Calculated properties

LDA run on Zr2PbC MAX phase, compare: elements finished: volume in the local-density approximation = 17.77 Å³/atom, LDA formation energy = -0.778 eV per atom